First-principles data

gas-phase dissociative ionization e⁻ + nBuSH → CH3CH2CH2CH2S + H⁺ + 2 e⁻, parent molecule: 1-butanethiol
functional: PBE0-D3(BJ)//ωB97X-D3(BJ)
remark: not checked against measurements
thermodynamic threshold energy at 0 K: 17.18 eV

dissociative electron ionisation of an isolated Cl2O molecule into ClO⁺, atomic chlorine and 2 outgoing electrons
functional: CCSD(T)//ωB97X-D3(BJ)
remark: not checked against measurements
thermodynamic threshold energy at 0 K: 12.23 eV

electron-impact fragmentation of NiCl2(PH3) gas into the anion NiCl2⁻ and the cation PH3⁺
functional: B2GP-PLYP-D3(BJ)//ωB97X-D3(BJ)
remark: not checked against measurements
thermodynamic threshold energy at 0 K: 7.10 eV

the gas-phase ion-pair formation e⁻ + Ti(NH2)(NMe2)2 → Ti(NMe2)2⁺ + NH2⁻ + e⁻
functional: r2SCAN-D4//ωB97X-D3(BJ)
remark: not checked against measurements
thermodynamic threshold energy at 0 K: 9.21 eV

gas-phase DEA channel CHF2CN + e⁻ → CHF2 + CN⁻, parent molecule: difluoroacetonitrile
functional: r2SCAN-D4//ωB97X-D3(BJ)
remark: not checked against measurements
thermodynamic threshold energy at 0 K: 0.82 eV

ionizing electron collision that splits a free MnH molecule to give H + Mn⁺ + 2e
functional: ωB97M-V//ωB97X-D3(BJ)
remark: not checked against measurements; a ground state's spin is unsure
thermodynamic threshold energy at 0 K: 9.01 eV

gas-phase dissociative electron attachment e⁻ + Ni(CO)(CNMe) → Ni(CNMe)⁻ + CO, CNMe: methyl isocyanide
functional: CCSD(T)//ωB97X-D3(BJ)
remark: not checked against measurements; some of this molecule's thresholds have a large triples correction
thermodynamic threshold energy at 0 K: 2.23 eV

gas-phase dissociative ionization e⁻ + AlMe2(OEt) → AlMe2 + OEt⁺ (rearranged) + 2 e⁻
functional: B2GP-PLYP-D3(BJ)//ωB97X-D3(BJ)
remark: not checked against measurements
thermodynamic threshold energy at 0 K: 11.29 eV

dissociative electron capture by gaseous TaOI to give TaO + I⁻
functional: PBE0-D3(BJ)//ωB97X-D3(BJ)
remark: not checked against measurements; a ground state's spin is unsure
thermodynamic threshold energy at 0 K: 0.19 eV

gas-phase dissociative ionization e⁻ + Mo(NtBu)2H → Mo(NtBu)H + NtBu⁺ (rearranged) + 2 e⁻
functional: ωB97M-V//ωB97X-D3(BJ)
remark: not checked against measurements; the double hybrid and the other functionals disagree
thermodynamic threshold energy at 0 K: 10.68 eV

the gas-phase ion-pair formation e⁻ + AlH2(OH) → AlH(OH)⁺ + H⁻ + e⁻
functional: CCSD(T)//ωB97X-D3(BJ)
remark: not checked against measurements
thermodynamic threshold energy at 0 K: 9.93 eV

gas-phase reaction e + Mo(OH) → Mo⁺ + OH + 2e
functional: r2SCAN-D4//ωB97X-D3(BJ)
remark: not checked against measurements
thermodynamic threshold energy at 0 K: 11.01 eV

ionizing electron–RhH(OAc)2 collision in the gas phase that yields the RhH(OAc) cation, a neutral OAc fragment and 2 free electrons
functional: r2SCAN-D4//ωB97X-D3(BJ)
remark: not checked against measurements
thermodynamic threshold energy at 0 K: 11.80 eV

the gas-phase dissociative ionization e⁻ + WO2H2 → WO2H⁺ + H + 2 e⁻
functional: PBE0-D3(BJ)//ωB97X-D3(BJ)
remark: not checked against measurements
thermodynamic threshold energy at 0 K: 12.36 eV

Mo⁻ formation from gaseous Mo(NH2) by electron attachment with loss of neutral NH2
functional: ωB97M-V//ωB97X-D3(BJ)
remark: not checked against measurements; a structure keeps a stray imaginary mode
thermodynamic threshold energy at 0 K: 2.14 eV

the gas-phase ion-pair formation e⁻ + Ni(CO)3(SMe2) → Ni(CO)3⁻ + Me2S⁺ + e⁻
functional: PBE0-D3(BJ)//ωB97X-D3(BJ)
remark: not checked against measurements
thermodynamic threshold energy at 0 K: 8.08 eV

gas-phase dissociative electron attachment e⁻ + Hmmp → (CH3)2COH + CH2OMe⁻ (rearranged), parent molecule: 1-methoxy-2-methyl-2-propanol
functional: B2GP-PLYP-D3(BJ)//ωB97X-D3(BJ)
remark: not checked against measurements
thermodynamic threshold energy at 0 K: 1.67 eV

the gas-phase dissociative electron attachment e⁻ + AlH3 → AlH2⁻ + H
functional: ωB97M-V//ωB97X-D3(BJ)
remark: not checked against measurements
thermodynamic threshold energy at 0 K: 2.53 eV

gas-phase dissociative electron attachment e⁻ + Mo(NtBu)F → Mo(NtBu) + F⁻
functional: ωB97M-V//ωB97X-D3(BJ)
remark: not checked against measurements; a ground state's spin is unsure
thermodynamic threshold energy at 0 K: 2.86 eV

gas-phase dissociative electron attachment e⁻ + AgCl(CNMe) → Ag(CNMe)⁻ (as loosely held pieces) + Cl, CNMe: methyl isocyanide
functional: B2GP-PLYP-D3(BJ)//ωB97X-D3(BJ)
remark: not checked against measurements
thermodynamic threshold energy at 0 K: 3.21 eV

dissociative electron ionisation of an isolated TeHF molecule into TeH⁺, atomic fluorine and 2 outgoing electrons
functional: PBE0-D3(BJ)//ωB97X-D3(BJ)
remark: not checked against measurements
thermodynamic threshold energy at 0 K: 12.34 eV

the gas-phase dissociative electron attachment e⁻ + B(O)H → BO + H⁻
functional: B2GP-PLYP-D3(BJ)//ωB97X-D3(BJ)
remark: not checked against measurements
thermodynamic threshold energy at 0 K: 4.21 eV

the gas-phase dissociative electron attachment e⁻ + Ru(allyl)Br(CO)3 → Ru(allyl)Br(CO)2⁻ + CO
functional: B2GP-PLYP-D3(BJ)//ωB97X-D3(BJ)
remark: not checked against measurements
thermodynamic threshold energy at 0 K: -0.45 eV

dissociative electron attachment to gas-phase PH2Br yielding PH2⁻ + Br
functional: ωB97M-V//ωB97X-D3(BJ)
remark: not checked against measurements
thermodynamic threshold energy at 0 K: 1.48 eV

gas-phase ion-pair formation e⁻ + Zr(NMe2)3 → Zr(NMe2)2⁺ + NMe2⁻ + e⁻
functional: ωB97M-V//ωB97X-D3(BJ)
remark: not checked against measurements
thermodynamic threshold energy at 0 K: 8.86 eV

the gas-phase dissociative electron attachment e⁻ + Ga(O)Me → GaMe + O⁻
functional: B2GP-PLYP-D3(BJ)//ωB97X-D3(BJ)
remark: not checked against measurements
thermodynamic threshold energy at 0 K: 3.10 eV

gas-phase dissociative electron attachment e⁻ + Co(CO)(NO)(OH2) → Co(NO)(OH2)⁻ (as loosely held pieces) + CO
functional: CCSD(T)//ωB97X-D3(BJ)
remark: not checked against measurements; some of this molecule's thresholds have a large triples correction
thermodynamic threshold energy at 0 K: 1.26 eV

BH3⁺ + BH3 + 2e⁻ channel in electron ionization of gaseous B2H6
functional: CCSD(T)//ωB97X-D3(BJ)
remark: not checked against measurements
thermodynamic threshold energy at 0 K: 13.60 eV

F⁻ formation from gaseous RuF4 by electron-induced ion-pair dissociation, leaving RuF3⁺
functional: r2SCAN-D4//ωB97X-D3(BJ)
remark: not checked against measurements; a ground state's spin is unsure
thermodynamic threshold energy at 0 K: 11.02 eV

gas-phase dissociative ionization e⁻ + SiCl3(OMe) → SiCl3⁺ + OCH3 + 2 e⁻
functional: PBE0-D3(BJ)//ωB97X-D3(BJ)
remark: not checked against measurements
thermodynamic threshold energy at 0 K: 12.66 eV

dissociative electron attachment to gas-phase AsO(OH)2 yielding As(OH)2⁻ + O
functional: CCSD(T)//ωB97X-D3(BJ)
remark: not checked against measurements
thermodynamic threshold energy at 0 K: 2.82 eV

gas-phase dissociative electron attachment e⁻ + HfCpMe3 → HfMe3 + Cp⁻
functional: r2SCAN-D4//ωB97X-D3(BJ)
remark: not checked against measurements
thermodynamic threshold energy at 0 K: 2.79 eV